DFT results

According to PET-OMAD-S+D3(BJ) (machine-learned potential), Ga₈Te₃Se₃S₂ [Pm] has an E_form of -0.44 eV atom⁻¹.
According to PBEsol, AlSc₃Ga₄P₈ [Fmm2] has an E_form of -0.56 eV atom⁻¹.